First-principles data

Formula & Space group & Method & Formation enthalpy [eV/atom] \\
\hline
K3As5O9 & P31m & MACE-MPA-0 (machine-learned potential) & -1.57 \\
aluminum scandium nitride AlSc2N3 & I4/mmm & PBE & -1.57 \\